Within r²SCAN, C on Si's site next to Hf on Si's site in beta-Si3N4 (space group P63/m) (charge +1, C1 symmetry, local vibrational mode: the highest of 3, mainly a stretch of N-C) is found to have a harmonic vibrational frequency shift on substituting ¹³C for the defect's ¹²C of -32.7 cm⁻¹ and a harmonic ¹⁴N → ¹⁵N isotope shift for an N atom 1.35 Å from the defect C atom of -11.9 cm⁻¹.

Within r²SCAN, a nearest-neighbor Cl_C–Si_C pair in 4H-SiC (space group P63mc, no. 186) (4H polytype, charge +1, Cs symmetry, local vibrational mode: the highest of 3, in a phonon gap) (remark: its lab check passed, but had no case like this; the structure may be metastable in r2SCAN) is found to have a ²⁸Si→³⁰Si isotope shift of the harmonic frequency for the defect's Si atom of -10.9 cm⁻¹.

Within r²SCAN, a B_Hf center in monoclinic HfO2 (charge 0, C1 symmetry, local vibrational mode: the 3rd highest of 3, mostly of atoms other than the defect's B) (remark: its lab check passed, but had no case like this) is found to have a ¹¹B→¹⁰B isotope shift of the harmonic frequency for the defect's B atom of 1.1 cm⁻¹.

Within r²SCAN, a nearest-neighbor B_Si–Pt_Si pair in diamond cubic Si (space group Fd-3m, no. 227) (charge 0, Cs but nearly C3v symmetry, local vibrational mode: the 2nd highest of 2) is found to have a ¹¹B→¹⁰B isotope shift of the harmonic frequency for the defect's B atom of 20.2 cm⁻¹.

Within r²SCAN, a nearest-neighbor F_O–H_i pair in low quartz (SiO2) (charge 0, C1 symmetry, local vibrational mode: the 3rd highest of 4, mainly a stretch of Si-F, in a phonon gap) (remark: its lab check passed, but had no case like this) is found to have an isotopic shift Δν in the harmonic approximation (³⁰Si relative to ²⁸Si at a site 1.58 Å from the F of the defect) of -13.4 cm⁻¹.

Within r²SCAN, a F_i center in wurtzite GaN (charge +1, C1 symmetry, local vibrational mode: the 2nd highest of 2, in a phonon gap) (remark: its lab check passed, but had no case like this) is found to have a harmonic ¹⁴N → ¹⁵N isotope shift for an N atom 1.52 Å from the defect F atom of -5.8 cm⁻¹.

Within r²SCAN, a nearest-neighbor C_i–C_i pair in C (space group Fd-3m, no. 227) (charge +1, C2h symmetry, local vibrational mode: the 4th highest of 5 found about its light atoms) (remark: the defect has a further local mode, which wasn't calculated) is found to have a harmonic isotopic shift Δν of the doubly labelled ¹³C₂ defect relative to the ¹²C₂ defect of -10.7 cm⁻¹.

Within r²SCAN, a nearest-neighbor Be_Ga–C_O pair in β-Ga2O3 (charge +3, at a 6-fold site of Ga and a 4-fold site of O, C1 but nearly Cs symmetry, local vibrational mode: the highest of 3, an asymmetric O-C-O stretch) (remark: its lab check passed, but had no case like this) is found to have a harmonic vibrational frequency shift on substituting ¹³C for the defect's ¹²C of -36.1 cm⁻¹.

Within r²SCAN, a nearest-neighbor Ti_Zr–O_i pair in m-ZrO2 (charge +2, C1 symmetry, local vibrational mode: the only one) (remark: its lab check passed, but had no case like this) is found to have a harmonic ¹⁶O → ¹⁸O isotope shift for the defect O atom of -23.5 cm⁻¹.

C on O's site next to N on O's site in bixbyite In2O3 (space group Ia-3) (charge +3, C1 symmetry, local vibrational mode: the 6th highest of 7) was studied in r²SCAN (remark: its lab check passed, but had no case like this), where its ν_harm(¹⁵N) − ν_harm(¹⁴N) for isotopic substitution of the defect N equals -5.1 cm⁻¹ and its harmonic vibrational frequency shift on substituting ¹³C for the defect's ¹²C equals -2.6 cm⁻¹.

Within r²SCAN, a nearest-neighbor Si_Hf–H_i pair in HfSiO4 (space group I41/amd, no. 141) (charge -1, C1 symmetry, local vibrational mode: the 3rd highest of 4, mostly of atoms other than the defect's H and Si, in a phonon gap) (remark: its lab check passed, but had no case like this) is found to have a ²⁸Si→³⁰Si isotope shift of the harmonic frequency for the defect's Si atom of -0.8 cm⁻¹ and a ¹⁶O → ¹⁸O isotope shift of the harmonic frequency for an O atom 1.72 Å from the defect Si atom of -28.3 cm⁻¹.

Within r²SCAN, a nearest-neighbor B_Mg–V_O pair in MgO (space group Fm-3m, no. 225) (charge +3, Cs symmetry, local vibrational mode: the highest of 4, mainly a stretch of O-B) (remark: its lab check passed, but had no case like this) is found to have a ¹¹B→¹⁰B isotope shift of the harmonic frequency for the defect's B atom of 42.9 cm⁻¹ and a ¹⁶O → ¹⁸O isotope shift of the harmonic frequency for an O atom 1.40 Å from the defect B atom of -9.6 cm⁻¹.

A nearest-neighbor H_i–H_i pair in sapphire (Al2O3) (charge +2, C1 symmetry, local vibrational mode: the highest of 6, mainly a stretch of O-H) was studied in r²SCAN (remark: rough, as the stretch pulls hard on its neighbours), where its isotope shift of the harmonic frequency on replacing both H atoms of the defect with D equals -884.4 cm⁻¹, its H/D wavenumber ratio in the harmonic approximation on deuteration of both of the defect's hydrogen atoms equals 1.373 and its ¹⁶O → ¹⁸O isotope shift of the harmonic frequency for an O atom 0.99 Å from the defect H atom equals -10.4 cm⁻¹.

Within r²SCAN, a N_O center in InGaZnO4 (space group P2/m, no. 10) (Ga and Zn ordered in rows, charge +4, C1 symmetry, local vibrational mode: the 2nd highest of 3 found about its light atoms, an asymmetric O-N-O stretch) (remark: its lab check passed, but had no case like this; further local modes may be missing) is found to have a ν_harm(¹⁵N) − ν_harm(¹⁴N) for isotopic substitution of the defect N of -19.4 cm⁻¹.

A nearest-neighbor H_i–H_i pair in 2H-WSe2 (2H polytype, at the measured lattice, charge 0, Ci but nearly C2h symmetry, local vibrational mode: the highest of 5, mainly a stretch of H-H) was studied in r²SCAN, where its isotope shift of the harmonic frequency on replacing both H atoms of the defect with D equals -1216.3 cm⁻¹ and its H/D wavenumber ratio in the harmonic approximation on deuteration of both of the defect's hydrogen atoms equals 1.414.

Within r²SCAN, interstitial C in zinc-blende SiGe (space group F-43m) (an ordered alloy, charge -1, Cs symmetry, local vibrational mode: the 2nd highest of 3, mainly a stretch of Ge-C) is found to have a harmonic vibrational frequency shift on substituting ¹³C for the defect's ¹²C of -24.3 cm⁻¹.

A nearest-neighbor Al_Zr–H_i pair in HfZrO4 (space group Pc, no. 7) (polar orthorhombic phase, Hf and Zr in alternate (001) planes, charge -2, C1 symmetry, local vibrational mode: the 2nd highest of 3) was studied in r²SCAN, where its change in harmonic wavenumber upon deuteration at the defect's H site equals -301.6 cm⁻¹ and its harmonic H/D frequency ratio with the defect's H replaced by D equals 1.350.